{"formula": "Zr4CN3", "sg": "P-3m1", "case": "(10-10) surface, 13.8 Å film", "xc": "DFT (PBEsol)", "density of states within about 0.2 eV of the Fermi energy [states/eV per atom]": 0.362}
{"formula": "CsNaSb", "sg": "I4/mmm", "case": "(100) surface, 5.5 Å film", "xc": "r2SCAN+rVV10", "density of states within about 0.2 eV of the Fermi energy [states/eV per atom]": 0.483}
{"formula": "PdCd", "sg": "P4/mmm", "xc": "mBEEF", "density of states within about 0.2 eV of the Fermi energy [states/eV per atom]": 0.241, "⟨v_F⟩ [10⁵ m/s]": 11.32}
{"formula": "Sr2MgZn", "sg": "P4/mmm", "xc": "rev-vdW-DF2", "density of states within about 0.2 eV of the Fermi energy [states/eV per atom]": 0.742, "⟨v_F⟩ [10⁵ m/s]": 4.410}
{"formula": "Ni5Ge", "sg": "Cmme", "case": "(110) surface, 4.0 Å film", "xc": "BEEF-vdW", "density of states within about 0.2 eV of the Fermi energy [states/eV per atom]": 1.549, "spin polarization ratio near the Fermi energy [%]": -64.82, "maximum local spin moment [μ_B]": 0.551}
{"formula": "SrAg2GaSi", "case": "(100) slab, with a thickness of about 9 Å, orientation given in the ordered crystal's own axes", "xc": "TM", "density of states within about 0.2 eV of the Fermi energy [states/eV per atom]": 0.363}
{"formula": "CaZn3Ga", "sg": "I4mm", "xc": "DFT (r2SCAN)", "density of states within about 0.2 eV of the Fermi energy [states/eV per atom]": 0.387}
{"formula": "V2IrC", "sg": "R3m", "xc": "HSEsol", "density of states within about 0.2 eV of the Fermi energy [states/eV per atom]": 0.263, "⟨v_F⟩ [10⁵ m/s]": 4.748}
{"formula": "Mn3Si", "sg": "Fm-3m", "xc": "DFT (LDA)", "density of states within about 0.2 eV of the Fermi energy [states/eV per atom]": 1.248, "⟨v_F⟩ [10⁵ m/s]": 1.669, "spin polarization ratio near the Fermi energy [%]": 51.84, "maximum local spin moment [μ_B]": 1.803, "experiment": "ordered moment = 0.2 μB (Heusler type, for Mn, Mn II site, approximate)"}
{"formula": "TiPt5", "sg": "Cmmm", "case": "(100) face, film 3.9 angstroms in thickness", "xc": "r2SCAN+SOC", "density of states within about 0.2 eV of the Fermi energy [states/eV per atom]": 0.692}
{"formula": "BaAg2", "sg": "P6/mmm", "case": "(11-20) surface, 12.0 Å film", "xc": "HSE12", "density of states within about 0.2 eV of the Fermi energy [states/eV per atom]": 0.287}
{"formula": "Nb4WMo5", "sg": "P4/mmm", "case": "(110) face, film 6.8 angstroms in thickness", "xc": "DFT (LDA)", "density of states within about 0.2 eV of the Fermi energy [states/eV per atom]": 1.220}
{"formula": "Nb2W6Mo3", "sg": "C2/m", "case": "(110) face, film 13.2 angstroms in thickness", "xc": "DFT (PBEsol)", "density of states within about 0.2 eV of the Fermi energy [states/eV per atom]": 0.648}
{"formula": "Zr3Zn4In2", "sg": "C2/m", "case": "(110) surface, 7.9 Å film", "xc": "mBEEF", "density of states within about 0.2 eV of the Fermi energy [states/eV per atom]": 0.834}
{"formula": "ScPtAgZn", "case": "(110) slab, ~9 Å thick, outermost Ag replaced by Cd", "xc": "BEEF-vdW", "remark": "doubtful", "density of states within about 0.2 eV of the Fermi energy [states/eV per atom]": 0.648}
{"formula": "DyAu2In", "sg": "Fm-3m", "xc": "DFT (r2SCAN)", "density of states within about 0.2 eV of the Fermi energy [states/eV per atom]": 2.115, "⟨v_F⟩ [10⁵ m/s]": 1.946, "spin polarization ratio near the Fermi energy [%]": -80.43, "maximum local spin moment [μ_B]": 4.679}